Calculated properties

rev-vdW-DF2 gives CH₂(ads) on CH₃-precovered Ru(0001) with a CH₃ areal density of 5.9 × 10^14 cm⁻² (1.02 nm² of surface per periodic cell) a nearest-neighbour C_ads–Ru_surf distance of 2.05 Å, a nearest-neighbour H_ads–Ru_surf distance of 1.75 Å and a longest carbon-hydrogen bond length in the adsorbate of 1.26 Å.